Computed values

Formula, Space group, System, Theory, Remark, "Change in relaxed work of separation per Ni atom (bulk-to-surface segregation energy, negative if embrittling) [eV]", Relative change in relaxed work of separation with respect to the pure crystal [%]
Fe, Im3̄m, "decohesion at a (110) layer of nickel atoms substituting for iron, Ni coverage 4.55 atoms nm⁻² or 1 per 4 primitive 1×1 cells, no net cell charge, cleavage through a 1.97 Å interlayer gap", GGA-PBEsol, this method missed its lab check, -0.59, -7.3